Q: What does PET-OMat-S (machine-learned potential) give for an IrCo(10-10) slab in No. 164 (4.6 Å film)?
A: The surface energy γ is 2.2 J/m².

Task: estimate the vdW-DF2 result for a half-Heusler MgPdSb(110) slab in No. 216 (19.9 Å film) (remark: doubtful: it includes the strain energy of another functional's geometry).
Answer: surface energy γ 0.7 J/m²